an adlayer of NH2 on Mo(111), 1.2 nm² cell by rev-vdW-DF2 → Φ(θ = 13.3 nm⁻²) 2.96 eV, mean Bader partial charge summed over each adsorbate, at 13.3 adsorbates per square nanometer -0.51 e, Φ(θ = 17.5 nm⁻²) 3.29 eV, mean Bader partial charge summed over each adsorbate, at 17.5 adsorbates per square nanometer -0.49 e
the reaction Ru(cymene)(chd)(g) + 32 O3(g) → Ru(s) + 16 CO2(g) + 11 H2(g) + 32 O2(g), chd: 1,3-cyclohexadiene, cymene: p-cymene by ωB97M(2) with measured sublimation enthalpies (remark: the same calculation in ωB97M-V missed its lab check) → reaction enthalpy ΔH at T = 298 K -124.18 eV
amorphous Si3N4 with 4.3 NH2 and 4.3 NH per nm², reaction N-H* + MoO2Br2 → N-MoO2Br* + HBr, 1.16 nm² cell by r2SCAN+rVV10 (remark: its edge-sharing tetrahedra may be unusually reactive; one patch of a glass that a learned potential made; the slab has a lower form) → length of the new Mo-N bond in the product 1.91 Å
gas-phase ion-pair formation e⁻ + AlCl2(NMe2) → AlCl(NMe2)⁺ + Cl⁻ + e⁻ by r2SCAN-D4//ωB97X-D3(BJ) (remark: not checked against measurements) → minimum energy thermochemically required for the reaction at 0 K 8.67 eV
amorphous InGaZnO4, O atom (of a hydroxyl; neighbours Zn at 2.02 Å (which has 5 O), Zn at 2.08 Å (4 O), In at 2.39 Å (6 O); H at 0.979 Å; 0.98 Å from the defect) at interstitial H (charge +1; as a hydroxyl; nearest metals Zn at 2.4 Å, Zn at 2.5 Å, Zn at 2.5 Å, In at 2.7 Å and Ga at 2.9 Å) by LAK on r2SCAN geometries (remark: such values missed their lab check; a learned potential made the glass) → ¹⁷O quadrupolar coupling constant C_Q -5.52 MHz, quadrupole asymmetry parameter η 0.12
electron-induced breakup of a free B(SH) molecule into atomic boron, the SH⁺ cation and 2 outgoing electrons by CCSD(T)//ωB97X-D3(BJ) (remark: not checked against measurements) → minimum energy thermochemically required for the reaction at 0 K 14.41 eV
a-SiO2 (4.1 OH/nm²), band of the symmetric Si-O stretch of O bonded to C and Si (mixed with the skeletal bend at Si bonded to C and three O; Si-C stretch of CH2 bonded to C and Si; one mode per cell) at the reacting site after the step O-H* + Si(nPr)(OMe)3 → O-Si(nPr)(OMe)2* + MeOH, 1.5 nm² cell by r2SCAN+rVV10 (remark: such values missed their lab check in r2SCAN+rVV10; one small patch, and a learned potential made the glass; the product may have lower forms) → harmonic normal-mode frequency 803 cm-1, harmonic frequency with H replaced by D 739 cm-1
bixbyite yttrium sesquioxide, interstitial hydrogen by HSE06 hybrid DFT (remark: a lower state may be missing) → highest stable charge state 1 e, lowest stable charge state -1 e
gas-phase reaction Co(CO)2(NO)(SMe2) → Co(CO)(NO)(SMe2) + CO by PBE0-D3(BJ) → R(Co-C_LG) in the reactant, LG = leaving group 1.794 Å, total Mayer-Wiberg bond order to the leaving ligand 0.74, k_rel (relaxed force constant) of the bond undergoing dissociation 240 N/m, atoms-in-molecules (AIM) charge on the leaving ligand in the reactant -0.20 e, electronic dissociation energy to frozen fragments 175 kJ mol⁻¹
one Au atom on a free-standing pristine MoTe2 monolayer with the trigonal prismatic 1H structure by HSE06+rVV10 on r2SCAN+rVV10 geometries (remark: not checked against measurements) → cross-layer diffusion barrier starting at the landing site 1.73 eV
OH-covered 4H-SiC(0001) (one OH on each outermost Si), etch step (*C)3Si(OH) + H2O(g) → (*C)2Si(OH)2 + *CH (H2O breaking the Si-C back bond), 0.98 nm² cell by r2SCAN+rVV10 (remark: on the hexagonally stacked one of this polytype's two terraces; the saddle covers only a later part of the step) → change Δp in the outward component of the cell's electric dipole moment from the starting surface to the activated complex 0.13 e Å
amorphous Si2N2O with surface coverages of 1.7 nm⁻² for NH2, 3.4 nm⁻² for OH and 3.4 nm⁻² for NH, reaction N-H* + SiMe3(NMe2) → N-SiMe3* + HNMe2 (SiMe3(NMe2) = (dimethylamino)trimethylsilane), 1.18 nm² cell, gas at 10 Pa by transition-state theory on HSE06-D3(BJ)//r2SCAN+rVV10 (remark: r2SCAN+rVV10 missed its lab check on sticking probabilities; its edge-sharing tetrahedra may be unusually reactive; one patch of a glass that a learned potential made; the slab has a lower form; with estimated vibrations) → common logarithm of the net per-site reaction rate in s⁻¹ at 150 °C, competition from other reactions ignored -8.2, common logarithm of the net per-site reaction rate in s⁻¹ at 250 °C, competition from other reactions ignored -7.2, common logarithm of the net per-site reaction rate in s⁻¹ at 350 °C, competition from other reactions ignored -6.4, common logarithm of the net per-site reaction rate in s⁻¹ at 450 °C, competition from other reactions ignored -5.9
gaseous ScCl3(OH2), name: aquatrichloroscandium by ωB97M-V//ωB97X-D3(BJ) → Cl 3p contribution to the orbital from which the electron is removed in vertical ionisation 100 %, hole-orbital RMS radius (vertical ionisation) 2.5 Å
gaseous WF5(SH), name: pentafluoro(sulfanyl)tungsten by binary-encounter-Bethe (BEB) theory on Hartree-Fock orbitals with an ωB97M-V threshold (remark: not checked against measurements; Hartree-Fock's electronic state may differ from DFT's) → electron-impact ionization rate constant (Maxwellian EEDF, T_e = 2 eV) 8.8e-17 m³/s, electron-impact ionization rate constant (Maxwellian EEDF, T_e = 3 eV) 8.8e-16 m³/s, electron-impact ionization rate constant (Maxwellian EEDF, T_e = 5 eV) 7.3e-15 m³/s, electron-impact ionization rate constant (Maxwellian EEDF, T_e = 10 eV) 5e-14 m³/s
[CoF(H2O)5]2+ cation in aqueous media, octahedral, singlet by ωB97M-V/SMD//B3LYP-D4 with 12 explicit outer waters → total intrinsic atomic orbital (IAO) charge on the outer waters 0.73 e
Lu-substituted m-phase HfO2 (P21/c) with a Lu cation fraction of 18.8% and a compensating O-vacancy fraction of 4.69%, stress-free, one quasi-random Hf26Lu6O61 cell by r2SCAN meta-GGA (remark: not checked against measurements; the polar phase is strongly distorted; a more distorted form of the stress-free polar phase is lower) → energy relative to the polar orthorhombic Pca2_1 phase -31.5 meV per formula unit
CsCl-type ruthenium monosilicide by LAK (remark: not checked against measurements) → areal ballistic conductance for transport normal to the (001) plane 0.433 ×10¹⁵ S/m², areal ballistic conductance for transport normal to the (110) plane 0.431 ×10¹⁵ S/m², areal ballistic conductance for transport normal to the (111) plane 0.436 ×10¹⁵ S/m², orientation-averaged ballistic conductance per unit area 0.433 ×10¹⁵ S/m²
wurtzite GaN with Mg on 12.5% of the cation sites and Si on 12.5% of the cation sites, stress-free, one quasi-random Ga36Mg6Si6N48 cell by DFT-LDA (remark: not checked against measurements) → static k value perpendicular to the c-axis at fixed strain 9.80, ε_zz (static, z ∥ c) at constant strain 10.78
an isolated pair of neutral C and Pt atoms, lowest electronic state found, spin-unrestricted by scalar-relativistic r2SCAN → net number of unpaired electrons at 0.2 Å 2, net number of unpaired electrons at 0.25 Å 2, net number of unpaired electrons at 0.3 Å 2, net number of unpaired electrons at 0.35 Å 2, net number of unpaired electrons at 0.4 Å 2, net number of unpaired electrons at 0.45 Å 2
Ti(CH2)(CH3)* dissociation to Ti(CH3)* and CH2* on the silicon-terminated (021) surface of C49-phase TiSi2 (a < c < b setting) by harmonic transition-state theory on optB88-vdW//rev-vdW-DF2 (remark: the same calculation in rev-vdW-DF2 missed its lab check on barriers) → log10(k_1/s⁻¹), forward step, T = 200 °C 3.9, log10(k_1/s⁻¹), forward step, T = 300 °C 5.5, log10(k_1/s⁻¹), forward step, T = 400 °C 6.6, common logarithm of the rate constant of the back reaction in s⁻¹ per site, at 300 °C and unit coverages 7.0
Si dangling bond back-bonded to two Si and one O near the interface of the HfO2/SiO2/Si(001) stack, 0.6 Å into the Si from interface 1, the upper (001) face of Si against SiO2, total charge 0, reaction: Si-H + HF → Si-F + H2 by HSE06 hybrid DFT (remark: one path at one site in one model; not checked against measurements) → forward activation energy 0.79 eV, E_TS − E_FS 2.67 eV, energy change of the reaction (products minus reactants) -1.88 eV
gaseous Cr(CO)2⁺, sextet, cation of: dicarbonylchromium by ωB97X-D3(BJ) → Cr–C distance (center to ligand) 2.186 Å, angle between two Cr–C bonds 180 deg
SiI3CH2CHCH2 adsorbed on Si-terminated CoSi2(111) by optB88-vdW//rev-vdW-DF2 (remark: the same calculation in rev-vdW-DF2 missed its lab check on binding energies) → harmonic free energy of adsorption at 10 Pa and 200 °C 0.68 eV, harmonic free energy of adsorption at 10 Pa and 300 °C 1.01 eV, harmonic free energy of adsorption at 10 Pa and 400 °C 1.33 eV
clean TiN(100), reaction [C4H9S]* + MoO2Br2 → Br* + [C4H9S]MoO2Br* at a full inhibitor layer of butanethiol (bound by BuSH → C4H9S* + ½ H2; 5.6 per nm²), less one molecule per cell,, 1.78 nm² cell by rev-vdW-DF2//r2SCAN+rVV10 (remark: not checked against measurements; in the adsorbed product the ligand only bridges to the surface; other bonds change too; the reference layer relaxed to a lower form) → final-state energy with products adsorbed, relative to reactants at infinite separation -1.52 eV
amorphous In-Ga-Zn-O (In:Ga:Zn = 1:1:4), O atom (neighbours Ga at 1.82 Å (which has 4 O), Zn at 1.95 Å (4 O), In at 2.16 Å (5 O)), defect-free, quenched sample 3, 1 eV broadening, energy scale calibrated to ZnO's measured peak by r2SCAN with half a core hole (remark: not checked against measurements; a learned potential made the glass) → oxygen K-edge photoabsorption cross section at peak 1 of 3 1.38 Mb, absolute height of the 2nd of 3 peaks in the oxygen K-edge absorption spectrum 0.59 Mb, σ_peak (O K-edge XAS, peak 3 of 3) 0.45 Mb
decomposition CH4* → CH3* + H* over MnP-structured RhSi (011), Si termination, axes b < a < c by harmonic transition-state theory on rev-vdW-DF2 (remark: this method missed its lab check on barriers) → log10(k_1/s⁻¹), forward step, T = 200 °C -0.5, log10(k_1/s⁻¹), forward step, T = 300 °C 1.3, log10(k_1/s⁻¹), forward step, T = 400 °C 2.7, common logarithm of the rate constant of the back reaction in s⁻¹ per site, at 300 °C and unit coverages 0.4, log10 of the reaction probability per gas-surface collision at 300 °C -10.1
gaseous MoCl2(PMe3)⁻, sextet, anion of: dichloro(trimethylphosphine)molybdenum by ωB97X-D3(BJ) (remark: a ground state's spin is unsure) → shortest central atom–ligand distance d(Mo–Cl) 2.431 Å, largest Mo–Cl separation between centre and ligand 2.596 Å, distance between the molybdenum and phosphorus atoms 2.473 Å, angle between two Mo–Cl bonds 104 deg, smallest ∠(Cl–Mo–P) 82 deg, maximum Cl-Mo-P angle 174 deg
gaseous W(NtBu)2(NMe2), name: bis(tert-butylimido)(dimethylamido)tungsten by ωB97M-V//ωB97X-D3(BJ) → W(5d) character of the attached electron's orbital at the anion's equilibrium geometry 64 %, W(6s) character of the attached electron's orbital at the anion's equilibrium geometry 32 %, RMS orbital radius of the additional electron in the relaxed negative ion 1.7 Å
surface reaction Ti(CH3)2Cl2(ads) + H(ads) → Ti(CH3)Cl2(ads) + CH4(ads) on γ-TiAl(110), Al-terminated by RPBE//rev-vdW-DF2 (remark: this method puts whole depositions too far uphill; may include the slab's own magnetism) → reaction energy relative to isolated adsorbed species, without coadsorbate interactions -0.24 eV
the aqueous equilibrium [Ni(H2O)6]²⁺ + C2F3O2⁻ ⇌ [Ni(C2F3O2)(H2O)5]⁺ + H2O, ligand, in any protonation state: trifluoroacetate by PBE0-D3(BJ)/SMD//B3LYP-D4 with 12 explicit outer waters (remark: the same calculation in ωB97M-V/SMD missed its lab check; the method's mean absolute error on like measurements is 2.2 log units) → log K for binding at 25 °C 3.8
a-SiCN:H with 21 at.% H (modeled as Si46N32C26H28), one triplet O2 molecule, at one cell's bottleneck, in a ring of 9 Si, 4 C and 5 N atoms, centred 1.37 Å from the nearest atom of the undisturbed glass, closest contact O to H 1.74 Å, at the transition state by r2SCAN+rVV10 (remark: the glass is a bond-switching model; the search can miss sites where the gas takes an electron or reacts; for the intact gas, which may also react with the glass; another electronic state may be lower) → guest harm. vib. freq. (highest, glass fixed) 1430 cm-1, 2nd largest harmonic wavenumber of the guest species with the host immobilized 330 cm-1, 3rd highest guest harmonic frequency in the frozen-host approximation 290 cm-1, guest harm. vib. freq. (4th highest, glass fixed) 210 cm-1, guest harm. vib. freq. (5th highest, glass fixed) 180 cm-1
Si(100)-(2×1):H with one H on each dimer atom, etch step (*Ge)2(*SiH)SiF + HF(g) + H2O(g) → (*Ge)(*SiH)SiF2 + *GeH + H2O(g) (HF breaking the Si-Ge back bond, with H2O as the proton's relay; Ge in place of two of the site's Si neighbours), 1.18 nm² cell by r2SCAN+rVV10 → length of the newly formed Si-F bond in the product 1.60 Å, length of the newly formed Ge-H bond in the product 1.54 Å